DFT results

Q: What does PBEsol give for tetragonal tin zinc selenide (SnZnSe2) (I4/mcm)?
A: The electronic density of states near the Fermi level (within about 0.4 eV) is 0.425 states/eV per atom.

Task: estimate the vdW-DF-cx result for trigonal Ga3B3N4P2 (P3m1).
Answer: electronic density of states near the Fermi level (within about 0.4 eV) 0.231 states/eV per atom

Q: What does PBEsol give for monoclinic Fe-Co-Pt-Ni compound Fe6Co2PtNi3 (Pm)?
A: The electronic density of states near the Fermi level (within about 0.4 eV) is 0.968 states/eV per atom, the spin polarization near EF is -43.18 % and the max. atomic spin moment ms is 2.708 μ_B.

Q: What does r²SCAN give for Ta3WSi8 (Immm)?
A: The electronic density of states near the Fermi level (within about 0.4 eV) is 0.234 states/eV per atom.

Q: What does LDA give for monoclinic Ta2NbCN2 (Cm)?
A: The electronic density of states near the Fermi level (within about 0.4 eV) is 0.241 states/eV per atom.

Task: estimate the r²SCAN result for tetragonal hafnium zirconium niobium oxide (Hf2ZrNbO8) (P-4m2) ((001) in-plane biaxial strain of +2.4%) (remark: doubtful: the average over energy may be far from the value at the Fermi level itself, and can even change the other way).
Answer: electronic density of states near the Fermi level (within about 0.4 eV) 0.249 states/eV per atom

Task: estimate the GFN1-xTB (tight binding) result for TiPt3S6Se2 (P3m1) (+2.4% biaxial strain in the (0001) plane, other dimensions held).
Answer: electronic density of states near the Fermi level (within about 0.4 eV) 0.583 states/eV per atom, energy difference ΔE with respect to the unstrained lattice 8.916 meV per atom and half-trace of the in-plane stress tensor (compression negative) 3.484 GPa

Q: What does optB86b-vdW give for rhombohedral calcium cobalt oxide (CaCo4O8) (R-3m) (remark: doubtful)?
A: The electronic density of states near the Fermi level (within about 0.4 eV) is 0.572 states/eV per atom and the spin polarization near EF is -61.93 %.